crystal & system & theory & remark & result \\
\hline
gas-phase reaction RuO4 + HOSiH2OSiH2OH → RuO3(OSiH2OSiH2OH)(OH) & second reactant: a molecular model of a pair of neighbouring silanols; surface modeled: silica & ωB97X-V & the new group bends back onto the metal, which a surface may not allow; a species has a lower, rearranged form & r_Ru–O (new bond, product geometry) 1.98 Å; MBO of the newly formed Ru–O bond in the product 0.69; H-O distance (shorter new bond in the product) 0.96 Å; H-O Mayer bond order (shorter new bond in the product) 0.92; H-O distance (longer new bond in the product) 0.97 Å; H-O Mayer bond order (longer new bond in the product) 0.93 \\
gas-phase oxygen transfer Ru(chd)(CO)2 + N2O → RuO(chd)(CO)2 + N2 & chd: 1,3-cyclohexadiene & ωB97X-D3(BJ) & a species has a lower, rearranged form & length of the newly formed Ru–O bond in the first product 1.72 Å; Ru–O Mayer bond order in the first product (new bond) 1.60; Hirshfeld partial charge on the Ru atom of the first product 0.44 e \\
gaseous RuO2I2⁻ & doublet, anion of: diiododioxoruthenium & ωB97X-D3(BJ) & - & center-to-ligand Ru-O separation 1.695 Å; center-to-ligand Ru-I separation 2.572 Å; θ_I-Ru-I 94 °; minimum bond angle θ(I–Ru–O) 109 °; widest angle at ruthenium between Ru–I and Ru–O bonds 110 °; θ_O-Ru-O 121 ° \\
gas-phase reaction Ru(C2H5)Cp(CO)2 + Si(OH)(OSiH3)3 → RuCp(OH)(CO)2 + Si(OSiH3)3(CH2CH3) & second reactant: a molecular model of a lone silanol; surface modeled: silica & ωB97X-D3(BJ) & - & length of the newly formed Ru–O bond in the first product 2.03 Å; Ru–O Mayer bond order in the first product (new bond) 0.85; Hirshfeld partial charge on the Ru atom of the first product 0.38 e; new Si–C bond length in the second product 1.84 Å; Si-C Mayer BO (bond formed, product 2) 1.16; Hirshfeld charge of the reaction-site Si atom in the second product 0.56 e \\
gaseous RuOI2⁻ & doublet, anion of: diiodooxoruthenium & ωB97X-D3(BJ) & - & distance between the ruthenium and oxygen atoms 1.635 Å; center-to-ligand Ru-I separation 2.583 Å; θ_I-Ru-I 120 °; angle subtended at Ru by I and O 120 ° \\
gaseous Ru(OH)⁻ & quintet, anion of: hydroxoruthenium & ωB97X-D3(BJ) & a ground state's spin is unsure & distance between the ruthenium and oxygen atoms 2.020 Å \\
gaseous RuO2I⁺ & triplet, cation of: iododioxoruthenium & ωB97X-D3(BJ) & a ground state's spin is unsure & center-to-ligand Ru-O separation 1.630 Å; distance between the ruthenium and iodine atoms 2.501 Å; angle subtended at Ru by I and O 112 °; θ_O-Ru-O 132 ° \\